Simulation summary

Na2 S2 Sn1 Te1 [Imm2, no. 44] / r²SCAN / effective mass of electrons 0.30 m_e
Cd1 Ge1 O4 Zn2 [P2/m, no. 10] / r²SCAN (remark: doubtful) / effective mass of electrons 0.60 m_e